Calculated properties

Ru (10-14) grain boundary by PET-MAD (a learned potential) → grain boundary energy 1.54 J m⁻², excess volume per unit grain boundary area 0.195 Å
Σ5 (310) boundary in molybdenum by PET-MAD (a learned potential) → grain boundary energy 1.64 J m⁻², excess volume per unit grain boundary area 0.210 Å
a Σ11(113) grain boundary in Rh by DFT (r2SCAN) → grain boundary energy 0.501 J m⁻², excess volume per unit grain boundary area 0.121 Å, grain boundary specific resistivity 0.1914 fΩ m²